formula; system; functional; remark; substitutional fluorine energy relative to the most stable fluorine state there [eV]; interstitial fluorine energy relative to the most stable fluorine state there [eV]
F diffusion along the coincidence interface of Mo(110) with Si-terminated 3C-SiC(111); matched at 6:5 surface cells, rotated by 19.5°, SiC strained by 2.3% and 0.2%; DFT (PBEsol); "the same calculation in r2SCAN missed its lab check; an idealized interface"; 0.08; 0.00